Ag₃ScCa₂ (P4/mmm) | r²SCAN | hyperbolic bandwidth: 0.00 eV | mean imaginary dielectric constant ε₂ due to interband transitions at wavelengths of 800 to 2500 nm: 27
RuLi₂NaF₆ (R3) | r²SCAN | separation of the two highest valence bands in the VBM spin channel: 0.00 eV | energy separation between the spin-up and spin-down valence-band maxima: 0.41 eV